DFT results

| crystal | space group | system | method | calculated band gap [eV] |
|---|---|---|---|---|
| Ca4Mg (001) | P-421c | 15.4 Å thick film | HSE06 | 0.00 |